We ran DFT-HSE06 on the (112) surface of TlCl2 [I41/a] (ending in Cl over 2 Cl, from the bulk band edges) and found that its electron affinity is 4.8 eV.
We ran DFT-HSE06 on a (001)-oriented surface of Ag1 Ba1 La1 S1 Se2 [Cmcm, no. 63] (a half layer of BaAgS termination above Se, from the bulk band edges) and found that its electron affinity is 2.8 eV.
We ran DFT-r2SCAN on a (101)-oriented surface of scheelite strontium tungsten oxide [I41/a, no. 88] (Sr termination above O, from the bulk band edges) and found that its electron affinity is 1.1 eV.
When the (10-11) surface of ilmenite-type CuVO3 [R-3] (ending in O over Cu, from the bulk band edges) is calculated with DFT-r2SCAN, the electron affinity is 4.7 eV.